Simulation summary

crystal  symmetry  case  functional  remark  result
monoclinic HfO2  P2_1/c  H interstitial adjacent to Sc replacing Hf, spin-polarized, total moment 1 μB at charge state -1 and 0 μB at charge state -2  r2SCAN  one charge is never the lowest (negative U); the pair isn't bound at some charges; one vibration describes it poorly; the host also self-traps holes; such values missed their lab check  luminescence band width at 0 K for capture of a hole by the defect with charge -2 0.48 eV
β-Si3N4  -  As replacing Si, spin-polarized, total moment 1 μB at charge state -2 and 0 μB at charge state -3  r2SCAN  it has rearranged away from the named sites; one charge is never the lowest (negative U); such values missed their lab check  luminescence band width at 0 K for capture of a hole by the defect with charge -3 0.56 eV
4H-SiC  P63mc  B on Si's site next to a vacancy of Si, on the hexagonal site of Si and the hexagonal site of Si, net spin 2 μB at charge -1 and 3 μB at charge -2, in a metastable form at charge -1  HISS  may be a broken-symmetry spin state; the spin is unsure; the pair isn't bound at some charges; such values missed their lab check  emission FWHM at 0 K for electron capture in charge state -1 0.33 eV; luminescence band width at 0 K for capture of a hole by the defect with charge -2 0.34 eV
Si  -  C-vacancy complex, spin-polarized, total moment 0 μB at charge state 0 and 1 μB at charge state -1  DD-r2SCAN  the spin is unsure; may be a broken-symmetry spin state; such values missed their lab check  emission FWHM at 0 K for electron capture in charge state 0 0.14 eV; luminescence band width at 0 K for capture of a hole by the defect with charge -1 0.14 eV
GaN  -  Ru interstitial, overall spin moment 1 μB when the defect charge is +1, 0 μB when it is 0, metastable arrangement when it is +1  DD-r2SCAN  one charge is never the lowest (negative U); the spin is unsure; such values missed their lab check  emission FWHM at 0 K for electron capture in charge state +1 0.41 eV; luminescence band width at 0 K for capture of a hole by the defect with charge 0 0.40 eV
α-quartz SiO2  P3221  vanadium (V, which isn't a vacancy) on Si's site, net spin 0 μB at charge +1 and 1 μB at charge 0  HISS  such values missed their lab check  emission FWHM at 0 K for electron capture in charge state +1 0.72 eV; luminescence band width at 0 K for capture of a hole by the defect with charge 0 0.70 eV
Ge  -  monovacancy, spin-polarized, total moment 0 μB at charge state 0 and 1 μB at charge state -1  HSE06  the spin is unsure; such values missed their lab check  luminescence band width at 0 K for capture of a hole by the defect with charge -1 0.04 eV